DFT results

Compound; Symmetry; Case; Functional; Result
Ga3N2P; P3m1; -; DFT-LDA; near-Fermi-level density of states (DOS, window half-width ≈ 0.4 eV) 0.063 states/eV per atom
Cd2SSe; R3m; (0001)-plane biaxial strain: +1.5%, cell clamped out of plane; SevenNet-0+D3(BJ) (machine-learned potential); softest optical mode frequency at q = 0 (negative if unstable) 39.71 cm^-1